In4N3As [P3m1], -3.6% uniaxial strain along [0001], other dimensions held; PBEsol; E_strain 13.61 meV per atom; longitudinal stress in uniaxial tension (+) or compression (−) -6.694 GPa
15R-ZnS [R3m], +4.5% biaxial strain in the (0001) plane; LDA; E_strain 37.39 meV per atom; direction-averaged in-plane stress σip (positive for tension) 6.686 GPa
BaRhO6I [P312], +6.75% shear strain between [11-20] and [0001]; MACE-MPA-0+D3(BJ) (machine-learned potential); E_strain 6.169 meV per atom; shear stress component 1.734 GPa
chalcostibite CuSbS2 [Pnma], -1.5% biaxial strain in the (001) plane, other dimensions held; PET-MAD-S 1.6 (machine-learned potential); E_strain 3.500 meV per atom; direction-averaged in-plane stress σip (positive for tension) -1.852 GPa
Ge3N4 [P31c], (11-20)-plane biaxial strain: +3.6%, cell clamped out of plane; PBEsol; E_strain 39.31 meV per atom; direction-averaged in-plane stress σip (positive for tension) 13.10 GPa
CoPt4Ni [P4/mmm], uniaxially strained by +1.5% along [100]; MACE-MPA-0 (machine-learned potential); E_strain 2.389 meV per atom; longitudinal stress in uniaxial tension (+) or compression (−) 3.414 GPa
rock-salt BaO [Fm-3m], biaxial ε∥ = +1.2%, (001) plane; optB88-vdW; E_strain 2.718 meV per atom; direction-averaged in-plane stress σip (positive for tension) 1.700 GPa
ScNbO4 [Cmc21], (001)-plane biaxial strain: +2.4%, cell clamped out of plane; r²SCAN; E_strain 13.48 meV per atom; direction-averaged in-plane stress σip (positive for tension) 6.833 GPa
ScGaAl2N4 [Cmmm], +1.5% uniaxial strain along [100], other dimensions held; PBEsol; E_strain 3.028 meV per atom; longitudinal stress in uniaxial tension (+) or compression (−) 6.793 GPa
Ti3Mo2 [R-3m], (0001)-plane biaxial strain: +2%, cell clamped out of plane; MACE-MPA-0 (machine-learned potential); E_strain 13.24 meV per atom; direction-averaged in-plane stress σip (positive for tension) 6.309 GPa
In2Ga2PSb3 [P3m1], uniaxially strained by -0.8% along [0001]; r²SCAN+rVV10; E_strain 0.618 meV per atom; longitudinal stress in uniaxial tension (+) or compression (−) -0.851 GPa
SrMoF6 [P312], +1.6% biaxial strain in the (11-20) plane, other dimensions held; HSE06 (remark: doubtful: the cells may differ in a second way, such as a distortion that only some of them made, so their differences needn't come from the stated change); E_strain 1.619 meV per atom; direction-averaged in-plane stress σip (positive for tension) 1.193 GPa
GeBi2SeTe3 [R3m], (11-20)-plane biaxial strain: +3.6%, cell clamped out of plane; LDA; E_strain 21.06 meV per atom; direction-averaged in-plane stress σip (positive for tension) 2.791 GPa
K2HfTeO6 [Fm-3m], +1.2% uniaxial strain along [001]; SevenNet-l3i5 (machine-learned potential); E_strain 1.769 meV per atom; longitudinal stress in uniaxial tension (+) or compression (−) 3.499 GPa
Hg2Zn3S2Te3 [R3m], biaxial ε∥ = -1%, (10-10) plane; r²SCAN; E_strain 1.382 meV per atom; direction-averaged in-plane stress σip (positive for tension) -0.836 GPa
PbS2 [I4/mcm], uniaxially strained by +1.2% along [100]; PBEsol; E_strain 0.388 meV per atom; longitudinal stress in uniaxial tension (+) or compression (−) 0.458 GPa